First-principles data

At the r²SCAN level, Al₈Ir₄Fe₃ (space group #221) shows a Fe 3d contribution to N(EF) in states per eV per Fe atom of 0.93, an Ir 5d contribution to N(EF) in states per eV per Ir atom of 0.17 and an Al 3p contribution to N(EF) in states per eV per Al atom of 0.14. According to HSE06, PmRbTe₄ (space group #125) (remark: 4f levels left out) has a theoretical lowest direct bandgap of 1.56 eV, a theoretical Eg (with SOC) of 0.71 eV and a theoretical minimum direct band gap with spin-orbit coupling of 1.50 eV.